Simulation summary

Pt₃Se₄S₂ in R3 by DFT-LDA => cell volume per atom 18.4 Å3/atom
BiSbSeTe₂, neutral Sb antisite on the Bi site (Sb_Bi) (next to 3 Se and 3 Te) in a sheet, 20-atom cell by DFT (PBEsol) (remark: doubtful) => ionisation energy 5.75 eV
Sc₂Ge₂Te₅ in P3̄m1, neutral Te monovacancy (V_Te) (next to 3 Ge and 3 Sc), 36-atom cell, from the pure elements by PET-OMAD-S (machine-learned potential) (remark: doubtful: it includes the strain energy of another functional's geometry) => formation energy E_f 2.34 eV
GaAlNP in R3m, (11-20) surface, 10.3 Å film by r2SCAN meta-GGA => surface energy per unit area 0.33 J/m2